Simulation summary

indium gallium zinc oxide (#10), (N_O + Va_O) complex, ordered rows of Ga and Zn, defect charge -1, C1 point symmetry | HSE06 at r2SCAN's lattice | average N–Ga bond length over 2 bonds to the defect N 1.878 Å